DFT results

At the r²SCANh level, Mg₈Cd₄Zn₄OS₁₅ in Cm, #8 shows a magnetic moment of 0.00 Bohr magnetons per atom.